Computed values

| Compound | Space group | System | Theory | Remark | Result |
|---|---|---|---|---|---|
| Si(OH)3-NHSiH3 + H2O reaction in aqueous solution (Si–N cleavage, silicon nitride cluster model) | - | 4 additional explicit water molecules, pure water, associative mechanism | LC-ωPBE-D3(BJ)/SMD//B3LYP-D4 | this method missed its lab check | relative Gibbs energy of the post-reaction complex (25 °C, separated reactants as zero) -12.8 kJ/mol |
| adsorbed molybdenum cluster of 3 atoms on clean IrO2(110) | - | - | r²SCAN+rVV10 | the thin slab distorts; this method missed its lab check; reactions weren't searched for, so a lower one may exist | energy of the configuration with broken surface bonds relative to the lowest-energy intact one -1.74 eV |
| the first transition state in the aqueous cleavage of the Si-N bond of Si(NH2)(OH)2-NH2 (a cluster model of silicon nitride) by H2F3⁻ | - | 3 further explicit waters, etchant at 1 mol/L, associative path; at this point: Si-F forms and H transfer | ωB97M-V/SMD//B3LYP-D4 | - | Wiberg bond order between the central Si and the leaving N 0.85; intrinsic atomic orbital partial charge on the central silicon atom 1.85 e; IAO charge q(N) of the leaving atom -1.06 e; Wiberg bond order (WBO) of the forming silicon–fluorine bond 0.11 |
| an adlayer of Cp on Rh(100) | - | 1.82 nm² cell | RPBE//rev-vdW-DF2 | not checked against measurements; at best metastable in rev-vdW-DF2; a forced packing, past saturation | E_f per adsorbate at 4.4 nm⁻² (average, referenced to CH4(g) and H2(g)) 6.71 eV |
| Ge(110), with one H on each top Ge atom | - | etch step (*Ge)(*GeH)Ge(OH)2 + H2O(g) + H2O(g) → (*GeH)Ge(OH)3 + *GeH + H2O(g) (H2O breaking the Ge-Ge back bond, with a second H2O as the proton's relay; once the site has reacted with 1 H2O), 1.36 nm² cell | HSE06-D3(BJ)//r²SCAN+rVV10 | its k-points omit Γ, so the gap may be too wide | calculated Eg of the thin slab before reaction, surface states included 2.39 eV; vacuum-referenced highest occupied eigenvalue of the slab prior to the step -5.19 eV; LUMO level of the slab before the etch step (E_vac = 0) -2.81 eV; calculated post-step slab gap (thin slab, incl. surface states, free of gaseous products) 2.48 eV; E_HOMO − E_vac of the slab (after the step, any gaseous product desorbed) -5.38 eV; lowest unoccupied orbital energy ε_LUMO of the slab relative to E_vac (post-step, any volatile product removed) -2.90 eV |
| monoclinic IGZO | P2/m, no. 10 | defect pair of a lithium substitutional on zinc and a lithium substitutional on zinc, ordered cation arrangement, net magnetization 1 μB (q = -1), 0 μB (q = -2) | DD-r²SCAN | the pair isn't bound at some charges; such values missed their lab check | Eem for electron capture at q = -1 (vertical, if radiative) 0.43 eV; vertical photoionization energy for hole emission from charge state -1 3.65 eV |
| hexagonal Ta2AlC (tantalum aluminum carbide) | P6_3/mmc, no. 194 | germanium substitutional on tantalum | DFT-r2SCAN | not checked against measurements | Ge impurity formation energy, referenced to bulk Ge and bulk Ta 4.19 eV |
| the reaction Ru(C6H6)(tmm)* → Ru(cyclo[CCHCHCHCHCH])(tmm)* + H* on Ru(0001) precovered with 3.1 tmm per nm² | - | 1.59 nm² cell, tmm: trimethylenemethane | optB88-vdW//rev-vdW-DF2 | the same calculation in rev-vdW-DF2 missed its lab check on clean surfaces' barriers; the barrier may be too high, as the path starts above the reactants' lowest state; it binds differently on the clean surface | change in transition-state energy from the clean surface, with both energies relative to the gas 2.16 eV |
| substitutional N on the O site in amorphous Ga-Zn-O (Ga:Zn = 1:1) | - | O site originally coordinated by two Ga (1.85, 1.89 Å) and one Zn (1.97 Å), Fermi level at the CBM, referenced to ½N2 and ½O2 | DFT-HSE06 | a learned potential made the glass; not checked against measurements, and a related check on crystals missed; one site in one model; includes a lasting rearrangement of the glass | E_form, charge state -1 3.03 eV |
| AlH3(N(CH3)3) adsorbed on Al/Ni-terminated NiAl(110) precovered with 3.0 (EtCp) per nm² | - | 1.64 nm² of surface per periodic cell | rev-vdW-DF2 | this method missed its lab check on clean surfaces; the clean surface's cell may differ in width | ΔΔE_ads vs. clean surface (positive = weaker binding) 0.81 eV |
| SiO2 on Si(001) with in-plane εxx = εyy = +1.5% (tensile) | - | Si atom (bonded to 3 Si at 2.37 to 2.48 Å; 2.1 Å from the defect's centre; 8.6 Å into the Si from the interface) at a Si vacancy (charge +1; spin moment 1 μB; 7.6 Å into the Si from the interface) in a stack | HSE06 ΔSCF | atoms' shifts narrowly missed their lab check; one small model of the interface; the mean of any spin-split line; the frozen core made Si's shifts 12% too large in test molecules | Si 2p core-level shift (CLS) referenced to the same atom in the defect-free cell 0.58 eV |
| adsorbed Al(CH3)2Cl → adsorbed Al(CH3)2 + adsorbed Cl on Al/Sc-terminated Al3Sc(111) bearing 2.5 acac ligands per nm² | - | 2.03 nm² cell, acac: acetylacetonate | r²SCAN+rVV10//rev-vdW-DF2 | the same calculation in rev-vdW-DF2 missed its lab check on clean surfaces' barriers; the barrier may be too high, as the path starts above the reactants' lowest state | activation barrier relative to the adsorbed reactant 1.00 eV; transition-state energy relative to the gas-phase reactant -0.25 eV |
| α-cristobalite SiO2(101) with 4.9 single silanols per nm² | - | reaction O-H* + InMe2(dmp) → O-InMe(dmp)* + CH4 (first ligand exchange; dmp = 3-dimethylaminopropyl), 1.63 nm² cell | transition-state theory on HSE06-D3(BJ)//r²SCAN+rVV10 with a ωB97M-V cluster correction | r2SCAN+rVV10 missed its lab check on barriers | base-10 logarithm of the forward reaction rate constant (s⁻¹) from the adsorbed complex at 100 °C 3.3; base-10 logarithm of the forward reaction rate constant (s⁻¹) from the adsorbed complex at 200 °C 5.4; base-10 logarithm of the forward reaction rate constant (s⁻¹) from the adsorbed complex at 300 °C 6.8; base-10 logarithm of the forward reaction rate constant (s⁻¹) from the adsorbed complex at 400 °C 7.7 |
| one N atom on free-standing graphene with a 55-77 Stone-Wales defect | - | - | HSE06-D3(BJ) on r²SCAN+rVV10 geometries | barely checked against measurements; bonds of the sheet break open; new bonds form within the sheet | adsorption energy vs ½ N2 at the lowest-energy site 1.38 eV; deepest-site energy referenced to an adatom on the defect-free sheet -3.08 eV |
| amorphous In-Zn oxide (In:Zn = 5:1) | - | O atom (bonded to 3 In at 2.03 to 2.10 Å), defect-free, quenched sample 3 | LAK on r²SCAN geometries | such values missed their lab check; a learned potential made the glass | oxygen-17 quadrupolar coupling C_Q 4.14 MHz |
| silicon-I | - | defect pair of gold at a substitutional site and boron at a substitutional site, spin-polarized, total moment 1 μB at charge state +1 and 2 μB at charge state 0 | DFT-HSE06 | the spin is unsure; such values missed their lab check | spectral width of the emission at T = 0 K (e⁻ capture, initial q = +1) 0.10 eV; emission linewidth at 0 K for hole capture by the 0 charge state 0.10 eV |
| a-InGaO (In:Ga = 1:5) | - | nearest metal to an H on metal at interstitial H (charge -1) | HSE06 on r²SCAN geometries | such values missed their lab check; a learned potential made the glass; some sites include a lasting rearrangement of the glass; most sites probably have a lower form | average magnitude of ⁷¹Ga C_Q in GaO_5H_1 environments (4 sites) 16.9 MHz |
| single Al adatom at an Cu-substituted B-type step of Al(111), with every second edge atom replaced by Cu | - | - | transition-state theory on RPBE with r²SCAN+rVV10's prefactor | the same calculation in r2SCAN+rVV10 missed its lab check on barriers; the added element's arrangement is assumed; only a scale, as the barrier is under 3 kT | terrace diffusion hop rate per path at 400 °C 2.9e+11 s⁻¹ |
| Al_ads on free-standing monolayer puckered SnSe | - | - | DFT-HSE06 | such sites, shapes and spins missed their lab check | Δz of Al above the outermost atomic plane (q = +1) 1.56 Å; QB(Al) at q = +1 0.79 e; spin magnetic moment per supercell, charge state 0 1 μB; nearest-neighbor Al–Se distance in charge state 0 2.51 Å; Δz of Al above the outermost atomic plane (q = 0) 1.66 Å; QB(Al) at q = 0 0.64 e |
| pristine copper (111) substrate | - | Si atom (bonded to 2 H and 2 N, and to 2 Cu of the surface) of intact adsorbed SiH2(NMe2)2, adsorbed at an areal density of 1.14/nm² | r²SCAN on r²SCAN+rVV10 geometries | - | atoms-in-molecules (AIM) charge on Si in the ground state 2.50 e; Q_Bader of Si (final state, incl. core-hole charge) 1.64 e; ΔN_Bader of the adsorbate (core-hole state minus ground state, overestimates charge transfer) 0.96 |
| otherwise clean InN(11-20) | - | reaction H2(g) + CH3* → H* + CH4(g) (exchange with a surface group; the molecule's H atom bonds to the surface group's C atom, and the rest of the molecule stays on the surface) at a surface In atom, a neighbouring N bears H, 1.40 nm² cell | transition-state theory on HSE06-D3(BJ)//r²SCAN+rVV10 | not checked against measurements | base-10 logarithm of the per-site rate (s⁻¹, per free site) of barrier crossing from the gas at 1 Torr and 400 °C -5.1; base-10 logarithm of the per-site rate (s⁻¹, per free site) of barrier crossing from the gas at 1 Torr and 550 °C -3.6; base-10 logarithm of the per-site rate (s⁻¹, per free site) of barrier crossing from the gas at 1 Torr and 700 °C -2.6 |
| gaseous SiH(OSiH3) | - | name: hydrido(siloxo)silicon | binary-encounter-Bethe (BEB) theory on G0W0 levels//ωB97X-D3(BJ) | not checked against measurements | peak position of the electron-impact ionization cross section 66 eV |
| an O vacancy near the interface of HfO2 on Ge(001) | - | 0.2 Å into the amorphous HfO2 from interface 2, the lower (001) face of Ge against HfO2, at a site bonded to 2 Ge + 1 Hf | DFT-HSE06 | one site in one model | net magnetic moment (spin only) in charge state 0 0.00 μB; minimum germanium–germanium separation across the vacancy in the 0 charge state 2.61 Å |
| AlF3/α-AlF3(01-12) with one AlF3 unit added | - | added Al atom (originally bonded to 5 F) carrying 1 NH2 (the surface has 1 F fewer), simulation cell with a 1.92 nm² cross-section parallel to the surface | r²SCAN+rVV10 | - | atomic charge of Al from Bader analysis 2.61 e; sum of the Bader charges of the ligands -0.77 e; outward displacement of the Al atom 0.04 Å; minimum bond length of the Al atom to the surface 1.86 Å; number of surface bonds retained by the Al atom 3 |